First-principles data

The reaction GaMe3 → C3H8Ga* + H* (by C-H scission, on the surface's metal atoms; GaMe3 = trimethylgallium) on clean (100)-oriented TiN surface (surface cell area 1.16 nm²) was studied in optB88-vdW//r²SCAN+rVV10 (remark: r2SCAN+rVV10 missed its lab check on barriers), where its activation barrier from the adsorbed state equals 1.83 eV and its E_TS relative to the separated reactants equals 0.51 eV. The ligand transfer F* + SnCl4 → Cl* + SnFCl3, which hands Cl to a top Ga atom (originally bonded to 3 F and 2 O) on fluorinated β-Ga2O3(010), with 11.6 F per nm² (1.37 nm² cell) was studied in RPBE//r²SCAN+rVV10 (remark: r2SCAN+rVV10 missed its lab check on barriers; a higher saddle may lie on the way; a lower path may exist; the barrier may be largely the molecule's release from another site; the surface is metastable, as it has a lower form), where its activation energy from the adsorbed state equals 0.78 eV, its transition state energy with respect to the separated reactants equals 0.92 eV, its reverse barrier from the adsorbed products equals 0.75 eV and its E_a,overall (largest rise from any state to a later one, incl. desorption) equals 0.92 eV. The reaction O-SiH(NMe2)2* + NH3 → O-SiH(NH2)(NMe2)* + HNMe2 (co-reactant's ligand exchange; following O-H* + SiH(NMe2)3 → O-SiH(NMe2)2* + HNMe2; the grafted Si is bonded to one O of the surface) on α-cristobalite SiO2(101) with 4.9 single Si-OH groups per nm² (1.63 nm² supercell) was studied in RPBE//r²SCAN+rVV10 (remark: r2SCAN+rVV10 missed its lab check on barriers; a higher saddle may lie on the way; the saddle covers only a later part of the step; the saddle may be that of another motion), where its activation energy from the adsorbed state equals 0.47 eV, its E_TS relative to separated reactants equals 0.14 eV, its reverse barrier from the adsorbed products equals 0.52 eV and its E_a,overall incl. desorption (largest energy increase from any state to a later one) equals 0.91 eV. Within HSE06-D3(BJ)//r²SCAN+rVV10, the reaction Cl* + H* → HCl(g) (recombinative desorption) at neighbouring atoms of two dimers in one row (Ge-Cl and Ge-H) on otherwise clean Ge(001)-2×1 with an in-plane strain of −1.5% (2.48 nm² supercell) (remark: r2SCAN+rVV10 missed its lab check on barriers) is found to have an activation energy E_a of 1.33 eV, a reverse barrier from the adsorbed products of 0.04 eV and an E_a,overall incl. desorption (largest energy increase from any state to a later one) of 1.69 eV. Within rev-vdW-DF2//r²SCAN+rVV10, the ligand transfer F* + SiCl4 → Cl* + SiFCl3, which hands Cl to a top Zr atom (originally bonded to 6 F) on (100) surface of β-ZrF4 (1.54 nm² supercell) (remark: r2SCAN+rVV10 missed its lab check on barriers) is found to have an activation energy from the adsorbed state of 0.90 eV, a transition state energy with respect to the separated reactants of 0.55 eV, a reverse barrier from the adsorbed products of 0.95 eV and an E_a,overall (largest rise from any state to a later one, incl. desorption) of 0.90 eV. Within r²SCAN+rVV10, the reaction NH3(g) → NH2* + H* (dissociative adsorption) at the two atoms of one dimer (bare Ge and bare Ge) on otherwise H-covered Si(001)-2×1 (2.36 nm² cell) (remark: this method missed its lab check on barriers) is found to have an activation energy from the adsorbed state of 1.19 eV, an E_TS relative to separated reactants of 0.03 eV and a reverse barrier height E_b,rev of 1.28 eV. The etch step *Al + *OH + HCl(g) + H2O(g) → *Al-Cl + H2O(g) + H2O(g) (HCl turning OH into H2O, with H2O as the proton's relay) on amorphous Al2O3 with 7.2 OH per nm² (1.11 nm² cell) was studied in r²SCAN+rVV10 (remark: not checked against measurements; a barrierless path may exist; a higher saddle may lie on the way; one patch of a glass that a learned potential made; other bonds change too; the saddle covers only a later part of the step; the saddle may be that of another motion; the surface is metastable, as it has a lower form), where its activation barrier from an intermediate equals 0.18 eV, its transition state energy with respect to the separated reactants equals -1.46 eV and its E_a,overall (largest rise from any state to a later one, incl. desorption) equals 1.27 eV. The etch step *GaF2 + HF(g) → *GaF2-F + H (on 1 O) (HF splitting its H-F bond; once the site has reacted with 2 HF) on bare a-InGaZnO4 slab (1.16 nm² supercell) was studied in HSE06-D3(BJ)//r²SCAN+rVV10 (remark: not checked against measurements; a lower path may exist; a surface atom is also pulled from its site; one patch of a glass that a learned potential made), where its activation energy from the adsorbed state equals 0.64 eV and its transition state energy with respect to the separated reactants equals 0.12 eV.